Q: What does SevenNet-0 (machine-learned potential) give for ZrCu2Ga intermetallic (Fm-3m, no. 225) (remark: without LO-TO splitting)?
A: The highest zone-center phonon frequency is 175 cm⁻¹.

Q: What does optB88-vdW give for V(Se)^0 in Bi3Te2Se (P-3m1, no. 164) (36-atom supercell)?
A: The theoretical gap between filled and empty levels is 0.073 eV.

Task: estimate the TASK result for Mn2SCl2 (C2/m).
Answer: largest spin moment on one atom 4.557 μB

Q: What does HSE06 hybrid DFT give for Ni substituting for Cu in AgCuIn4 (Fmmm) (1 in 4)?
A: The density of states within about 0.4 eV of the Fermi level is 0.334 states/eV per atom.

Task: estimate the HSE06 hybrid DFT result for Ti2Co2NiSi4 (P-3m1).
Answer: theoretical band gap 0.00 eV

Q: What does MACE-MPA-0 (machine-learned potential) give for Hf4MnRh3 intermetallic (P4/mmm, no. 123) (remark: without LO-TO splitting)?
A: The highest zone-center phonon frequency is 204 cm⁻¹.

Q: What does DFT-LDA give for Cu(Hg) (site 4 of 4) in mercury zinc telluride Hg4Zn3Te7 (Cm, no. 8) (1 in every 12 substituted) (remark: doubtful: it includes the strain energy of another functional's geometry)?
A: The substitution energy is 0.19 eV.

Q: What does optB88-vdW give for V(Ca)^0 in CaAuBi intermetallic (Cmc21, no. 36) (relative to the pure elements, supercell of 24 atoms) (remark: doubtful: it includes the strain energy of another functional's geometry)?
A: The formation energy is 2.16 eV.

Q: What does HSE06 hybrid DFT give for a (100) slab of strontium palladium phosphide SrPd2P4 (I4/mmm, no. 139) (13.8 Å thick film) (remark: doubtful: it includes the strain energy of another functional's geometry)?
A: The surface energy is 0.48 J/m².

Q: What does DFT (PBEsol) give for Cu substituting for Ni in Sr2NiWO6 (I4/m) (1 in 4) (remark: doubtful: the cell isn't fully relaxed)?
A: The substitution energy is 0.67 eV.

Task: estimate the MS0 result for V(Y)^0 (next to 1 C, 1 N and 4 O) in Y4CNO2 (I4/mmm, no. 139) (relative to the pure elements, supercell of 32 atoms) (remark: doubtful: it includes the strain energy of another functional's geometry).
Answer: formation energy 1.91 eV

Task: estimate the HISS result for a film with its surfaces parallel to the (110) planes of RhCo intermetallic (approximately 9 Å thick, {100} in cubic notation, with niobium replacing the outermost cobalt).
Answer: theoretical band gap 0.00 eV

Q: What does HSE06 hybrid DFT give for a (101) slab of Mg2Zr2Zn intermetallic (I4/mmm, no. 139) (9.3 Å thick film) (remark: doubtful: it includes the strain energy of another functional's geometry)?
A: The surface energy is 1.64 J/m².

Task: estimate the HSE06 hybrid DFT result for a (100)-oriented SrGeV2O8 surface (C2/m, no. 12) (8.4 Å thick film).
Answer: theoretical band gap 2.44 eV

Task: estimate the DFT (PBEsol) result for a neutral Zr vacancy in ZrCoNiZn (F-43m) (32-atom cell, from the pure elements).
Answer: formation energy 3.26 eV

Task: estimate the AK13 result for Ge substituting for P (site 2 of 2) in GaAl5N4P2 (Cm) (1 in 8).
Answer: largest spin moment on one atom 0.296 μB

Task: estimate the r2SCAN meta-GGA result for a (11-20) slab of platinum silver boride Pt2AgB (R3m, no. 160) (7.6 Å thick film).
Answer: mean distance to the nearest neighbour 2.245 Å, distance between the film's outermost nuclei 6.433 Å and shortest distance between two atoms 1.979 Å

Q: What does optPBE-vdW give for Mn2Fe2Ni3 intermetallic (R3m, no. 160) (remark: doubtful: it includes the strain energy of another functional's geometry)?
A: The formation energy is 0.12 eV per atom.

Q: What does DFT (PBEsol) give for a (100)-oriented Cd4SSe2Te surface (I-42m, no. 121) (9.2 Å thick film) (remark: doubtful: the cell's symmetry or starting geometry may have kept it from a lower structure)?
A: The ionization potential is 4.74 eV.

Task: estimate the DFT (PBEsol) result for Mn(Cu) in delafossite YCuO2 (R-3m, no. 166) (1 in every 7 substituted).
Answer: net spin moment of the cell 4 μB and largest spin moment on one atom 3.376 μB

Task: estimate the r2SCAN meta-GGA result for B(i)^0 in r-boron nitride (B-rich limit, 64-atom supercell) (remark: doubtful: it includes the strain energy of another functional's geometry).
Answer: formation energy 6.17 eV

Task: estimate the r2SCAN+rVV10 result for Au4Cu2ZrPbTe8 (Amm2, no. 38).
Answer: volume 30.2 Å³ per atom

Q: What does PET-OMat-S (machine-learned potential) give for Ni8P (I4/mmm)?
A: The volume is 10.6 Å³ per atom.

Q: What does PET-OMAD-S (machine-learned potential) give for a (110) slab of Ti2MoAu intermetallic (Fm-3m, no. 225) (11.1 Å thick film)?
A: The surface energy is 2.05 J/m².

Q: What does HSE06 hybrid DFT give for V(Ba)^0 in BaAg2Sn3 intermetallic (P6/mmm, no. 191) (36-atom supercell)?
A: The density of states within about 0.4 eV of the Fermi level is 0.314 states/eV per atom.

Q: What does HSE06+BSE give for a (100)-oriented BaCuSeF surface (P4/nmm, no. 129) (4.2 Å thick film)?
A: The binding energy of the lowest direct exciton is 1.291 eV and the energy of the lowest bright exciton is 0.708 eV.

Q: What does HSE06 hybrid DFT give for a (110) slab of HfFePtAl intermetallic (F-43m, no. 216) (6.6 Å thick film)?
A: The spin polarisation near the Fermi level is -16.19 % and the largest spin moment on one atom is 2.785 μB.

Task: estimate the SOGGA result for Ir substituting for Al in V3Al (Pm-3n) (1 in 8).
Answer: density of states within about 0.4 eV of the Fermi level 1.319 states/eV per atom and largest spin moment on one atom 0.000 μB

Task: estimate the HSE06 hybrid DFT result for the titanium molybdenum telluride TiMo3Te8 (Pmm2, no. 25).
Answer: density of states within about 0.4 eV of the Fermi level 0.313 states/eV per atom

Task: estimate the r2SCAN meta-GGA result for the aluminum tungsten oxide Al2WO6 (P-31m, no. 162).
Answer: hole mass (harmonic mean over directions) 0.823 m_e

Task: estimate the DFT-LDA result for the (100) surface of Sc5Bi (Cmmm) (8.9 Å film).
Answer: work function 2.69 eV

Task: estimate the HSE06 hybrid DFT result for a (11-20) slab of potassium praseodymium oxide KPrO2 (R-3m, no. 166) (3.6 Å thick film) (remark: doubtful).
Answer: electron affinity 0.96 eV